DFT results

Formula & Symmetry & System & Theory & Bond length H-N (at the defect) [Å] & Distance H···N (to the nearest acceptor that the defect's H faces) [Å] & Net spin moment [μB] \\
\hline
wurtzite AlN & P63mc & interstitial H, charge +1, C3v symmetry & DFT (r2SCAN) & 1.011 & 2.557 & 0 \\